Crystal & Symmetry & System & Functional & DOS within ~0.4 eV of E$_F$ [states/eV per atom] \\
\hline
AlPtLaSi$_2$ & I4mm & La$_\text{i}^{0}$ center, 45-atom supercell & HSE06 & 0.297 \\
ScIrRh6 & Fm-3m & - & OFR2 & 0.914 \\
Ag$_4$Au$_3$Pt & P$\bar{1}$ & - & HSE06 & 0.263 \\
AuTi$_3$C & Pm$\bar{3}$m & Au$_\text{i}^{0}$ center, 40-atom supercell & r2SCAN+SOC & 0.685 \\